At the CCSD(T)//ωB97X-D3(BJ) level, SiF2Br⁻ formation by electron attachment to gas-phase SiF2ClBr with loss of a neutral chlorine atom (remark: not checked against measurements) shows a minimum energy thermochemically required for the reaction at 0 K of 2.12 eV. According to B2GP-PLYP-D3(BJ)//ωB97X-D3(BJ), the gas-phase dissociative ionization e⁻ + MeCH=NH → CH2CHNH⁺ (rearranged) + H + 2 e⁻ (parent molecule: ethanimine) (remark: this method's mean absolute error is over its lab check's limit) has a minimum energy thermochemically required for the reaction at 0 K of 12.01 eV. According to B2GP-PLYP-D3(BJ)//ωB97X-D3(BJ), the gas-phase dissociative electron attachment e⁻ + SeMe(NCO) → SeMe + NCO⁻ (remark: not checked against measurements) has a minimum energy thermochemically required for the reaction at 0 K of -0.92 eV. At the ωB97M-V//ωB97X-D3(BJ) level, the gas-phase ion-pair formation e⁻ + GeH3(NH2) → GeH3⁺ + NH2⁻ + e⁻ (remark: not checked against measurements) shows a minimum energy thermochemically required for the reaction at 0 K of 10.75 eV.